IrRb₄O₄ (C2/m), neutral iridium vacancy defect (VIr), 36-atom cell by PBEsol -> calculated gap between filled and empty levels 0.000 eV
SnInNi₆ (P6̄m2), gold dopant on a nickel site (AuNi) (site 2 of 2), 1 in 18 by PBEsol -> density of states within about 0.4 eV of the Fermi level 0.974 states/eV per atom
Ge3Sb2SeTe5 (Cm), neutral Cu interstitial, 33-atom cell by r2SCAN+rVV10 -> largest shift of a host atom 0.700 Å
AuO (I41/a), (110) surface, 4.8 Å film by PET-OMat-S (machine-learned potential) -> surface energy 0.6 J/m2
NiCo₃Mn₄(110) surface (P4/mmm), 8.0 Å film by r²SCAN -> calculated band gap 0.0 eV
Ag₃Pt₂La (P6/mmm), neutral antisite silver on the platinum sublattice (AgPt), 36-atom cell, from the pure elements by PET-MAD-S 1.6 (machine-learned potential) -> formation energy 0.6 eV
InCuPd₂ (P3m1) by PET-MAD-S 1.6 (machine-learned potential) (remark: without LO-TO splitting) -> highest zone-center phonon frequency 226 cm-1
Mo₂Ta₂S₅Se₃ (P3m1), antimony dopant on a tantalum site (SbTa) (next to 3 S and 3 Se), 1 in 6 by r2SCAN+D3(BJ) -> lattice constant a 3.323 Å, lattice constant c 25.07 Å, mean distance from the doped site to its 6 nearest neighbours 2.689 Å, change in volume per atom 1.807 %
Hf₂SSe₃ (P2/m), isolated sheet, 2 layers by MS-PBEl -> ionization energy 5.7 eV
delafossite InAgO₂, niobium dopant on a silver site (NbAg), 1 in 7 by WC (remark: doubtful: the moment doesn't fit the electron count, so bands are partly filled on this k-mesh) -> net spin moment of the cell 2.583 μB, largest spin moment on one atom 1.812 μB
Ag₃SiF₇ (Cm), indium dopant on a silicon site (InSi), 1 in 4 by HSE06 (remark: doubtful: it includes the strain energy of another functional's geometry) -> substitution energy 5.9 eV
Ru₃TaTi₂(010) surface (Cmmm), 19.5 Å film by WC -> density of states within about 0.2 eV of the Fermi level 0.569 states/eV per atom
NiW₉Si₆ (C2) by PBEsol -> density of states within about 0.4 eV of the Fermi level 0.490 states/eV per atom
InCu₃Au₂(101̄0) surface (P6̄2m), 8.5 Å film by r2SCAN+SOC -> calculated band gap 0.0 eV
PdCuLaSb₂ (Cmme), indium dopant on an antimony site (InSb) (4-fold site), 1 in 12 by HSE06 -> density of states within about 0.4 eV of the Fermi level 0.325 states/eV per atom
Zn₂Rh₂Ba(100) surface (I4/mmm), 11.2 Å film by HSE06 -> work function 3.5 eV